Simulation summary

clean Ru(0001), reaction tBuCOOH → O2CtBu* + H* (by O-H scission; tBuCOOH = pivalic acid), 1.01 nm² periodic slab model by RPBE//r²SCAN+rVV10 (remark: not checked against measurements) => reaction energy (from the separated reactants to the adsorbed products, with the surface annealed) -0.95 eV
reaction MoO2(acac)2* → MoO2(acac)* + acac* on Mo(111), acac: acetylacetonate by rev-vdW-DF2 (remark: this method puts whole depositions too far uphill) => reaction energy (each species adsorbed separately) -1.38 eV